Ba₃ZrTi₂O₉ (Pmm2), +1% [001] uniaxial strain by PBEsol => longest distance from Ti to its first shell of neighbours 2.030 Å, mean transverse strain -0.211 %